Calculated properties

rev-vdW-DF2//r2SCAN+rVV10 predicts that 4H polytype SiC(11-20), adsorbed S coverage 0.9 nm⁻² on the initially clean surface (A = 1.07 nm² per surface cell) (remark: r2SCAN+rVV10 missed its lab check on level shifts) has a shift of the vacuum level from the unmodified surface (against the potential deep in the slab) of 0.03 eV.

r2SCAN+rVV10 predicts that SrO-terminated tetragonal SrTiO3(001), hydroxylated and reconstructed, with bridging OH (two Sr each) and lattice OH, and Br in place of 5.0 OH per nm² (A = 1.21 nm² per surface cell) (remark: a rebuilt layer, which a real surface needn't reach) has a shift of the vacuum level from the unmodified surface (against the potential deep in the slab) of 2.30 eV.

HSE06//r2SCAN+rVV10 gives the (10-10) surface of AlN, capped with one OH per top-layer Al and one H per top-layer N, in which 1.1 OH per nm² have been replaced by Br (A = 0.93 nm² per surface cell) (remark: the starting surface has a lower form) a shift of the vacuum level from the unmodified surface (against the potential deep in the slab) of 0.37 eV.

HSE06//r2SCAN+rVV10 predicts that a structurally rearranged, initially clean (001) face of monoclinic ZrO2 that has adsorbed 11.2 HBr molecules per square nanometer (A = 1.07 nm² per surface cell) (remark: a rebuilt layer, which a real surface needn't reach) has a shift of the vacuum level from the unmodified surface (against the potential deep in the slab) of 0.96 eV.

rev-vdW-DF2//r2SCAN+rVV10 gives HCl-adsorbed hydroxylated hexagonal La2O3(0001) (6.7 HCl nm⁻², rearranged OH termination) (A = 1.20 nm² per surface cell) (remark: a rebuilt layer, which a real surface needn't reach) a shift of the vacuum level from the unmodified surface (against the potential deep in the slab) of 2.01 eV.

rev-vdW-DF2//r2SCAN+rVV10 gives the silicon (111) surface, fully fluorine-terminated with one F per top Si atom, after adsorbing 6.9 F per nm² (A = 1.15 nm² per surface cell) (remark: a rebuilt layer, which a real surface needn't reach; r2SCAN+rVV10 missed its lab check on level shifts) a shift of the vacuum level from the unmodified surface (against the potential deep in the slab) of -0.12 eV.

r2SCAN+rVV10 predicts that initially bare monoclinic WO3(001), after replacing 5.5 O per nm² by 2 Br each (1.08 nm² cell) (remark: a rebuilt layer, which a real surface needn't reach) has a shift of the vacuum level from the unmodified surface (against the potential deep in the slab) of 0.09 eV.

r2SCAN+rVV10 predicts that diamond(100)-(2×1), with one H on each dimer atom, after replacing 7.9 H per nm² by F (1.01 nm² cell) (remark: this method missed its lab check on level shifts) has a shift of the vacuum level from the unmodified surface (against the potential deep in the slab) of 2.34 eV.

r2SCAN+rVV10 gives the (0001) face of α-quartz (SiO2), originally adsorbate-free and capped by Si-O-Si bridges, with 7.0 × 10¹⁴ O atoms/cm² each replaced by 2 Cl (A = 1.44 nm² per surface cell) (remark: a rebuilt layer, which a real surface needn't reach) a shift of the vacuum level from the unmodified surface (against the potential deep in the slab) of 0.09 eV.

r2SCAN+rVV10 predicts that GaAs(110) slab, initially bare, with O surface coverage of 0.7 atoms per square nanometre (A = 1.35 nm² per surface cell) (remark: a rebuilt layer, which a real surface needn't reach; this method missed its lab check on level shifts) has a shift of the vacuum level from the unmodified surface (against the potential deep in the slab) of -0.03 eV.

RPBE//r2SCAN+rVV10 predicts that a restructured bare (0001)-oriented beta-Si3N4 surface after exchanging 1.3 × 10¹⁴ N atoms/cm² for 3 Br apiece (A = 1.50 nm² per surface cell) (remark: a rebuilt layer, which a real surface needn't reach) has a shift of the vacuum level from the unmodified surface (against the potential deep in the slab) of 0.22 eV.

RPBE//r2SCAN+rVV10 predicts that Ge(111)–H (one H per surface Ge) after uptake of 1.6 O per nm² (A = 1.25 nm² per surface cell) (remark: r2SCAN+rVV10 missed its lab check on level shifts) has a shift of the vacuum level from the unmodified surface (against the potential deep in the slab) of 0.13 eV.